DFT results

AgAu (R3̄m, No. 166)
functional: GGA-PBE
cell volume per atom: 18 Å³ per atom

GeSi₅W₃ (Cm, No. 8)
functional: PET-OMAD-S (machine-learned potential)
bulk elastic modulus: 210 GPa

Bi₂Mn₂O₇ (C2/m, No. 12)
functional: PBE+U
formation energy from the elements: -1.5 eV atom⁻¹

Ge₂Si (I4̄m2, No. 119), (110) plane strained biaxially by -1%
functional: PBE0@PBE
calculated E_gap: 1.5 eV

Se₄TaW, nanosheet, uniaxial strain of +1% in the sheet plane, transverse to the shortest primitive vector
functional: PW91
work function Φ: 5.3 eV

Pb₂W (P6₂22, No. 180)
functional: CHGNet 0.3.0 (machine-learned potential)
cell volume per atom: 24 Å³ per atom

InO₃Sc (C2/m, No. 12)
functional: SevenNet-0+D3(BJ) (machine-learned potential)
remark: without LO-TO splitting
highest Γ-point phonon frequency: 638 cm⁻¹

B₂NP (P6̄m2, No. 187)
functional: rev-vdW-DF2
calculated lowest direct band-gap energy E_dir: 0.565 eV

Co₅Pd₃ (Pm, No. 6)
functional: GGA-PBEsol
formation energy from the elements: 0.1 eV atom⁻¹

ordered SnS₀.₅Se₁.₅ (C2/m, No. 12), (100) plane strained biaxially by -2%
functional: PBE+D3(BJ)
distance from Se to its farthest first-shell neighbor: 2.709 Å
out-of-plane strain ε_⊥ for the (100) orientation: 1.988 %

AsMn₂O₆Sb (R3m, No. 160)
functional: GGA-PBE
cell volume per atom: 13 Å³ per atom

GaIn3Sb4 (Amm2), +2.4% uniaxial strain along [010]
functional: GGA-PBEsol
cell parameter a: 4.539 Å
length of lattice vector b: 9.308 Å
lattice parameter c: 12.68 Å
ρ_calc: 5.590 g/cm³
mean distance to the closest neighbouring atom: 2.753 Å
d_min(Sb–first shell): 2.703 Å